DFT results

We ran r2SCAN, of the electrons alone on TlIClF (P2_1/m) and found that its birefringence is 0.470 and its refractive index is 2.041.
When CdZnSi2Sb4 (I-4) is calculated with HSE06, the calculated band gap is 1.0 eV.
When L12 NbZn3 (Pm-3m) is calculated with PBEsol, the product of λ and the phonons' mean square energy is 76 meV² and the logarithmic mean energy of the phonons that couple is 18.5 meV.
We ran r²SCAN on BaSr3Pd (Pm-3m) and found that its mean ε2 of the transitions between bands from 800 to 2500 nm is 23.8, its mean absorption of a small sphere in water from 700 to 1350 nm is 9.9 μm² per μm³ and its mean absorption of a small sphere in water from 400 to 700 nm is 45.5 μm² per μm³.
We ran r²SCAN on SrPtSb (P-6m2) and found that its density is 8.29 g/cm³, its energy above competing phases is 6 meV/atom, its cohesive energy is 4.42 eV/atom and its states at Fermi level is 0.46 per eV per atom.
We ran r²SCAN on potassium tetrasilicate (C2) and found that its static dielectric constant is 5.
We ran r2SCAN+rVV10 on Mg9Se8I2 (P-4m2) (remark: without LO-TO splitting) and found that its highest zone-center phonon is 340 cm-1.
When Zr3NbN4 (Pm-3m) is calculated with isotropic Eliashberg theory in PBEsol, the superconducting temperature by isotropic Eliashberg theory is 17.7 K.
When Ba2YbPt2 (Immm) is calculated with r²SCAN, the density is 9.14 g/cm³, the cohesive energy is 4.28 eV/atom and the states at Fermi level is 0.87 per eV per atom.
When Mg2Al2Se5 (P-3m1) is calculated with HSE06, the magnetic moment is 0.0 μB/atom.
We ran PBEsol on RbWN2 (Fd-3m) and found that its volume is 20 Å³/atom.
We ran r2SCAN+rVV10 on K3Cu4S4 (P2/m) and found that its least plasma energy over polarisations is 0.09 eV, its share of sunlight that a flat surface absorbs is 76 %, its plasmonic quality −ε1/ε2 at 633 nm is 0.00 and its reflectance at 633 nm is 14 %.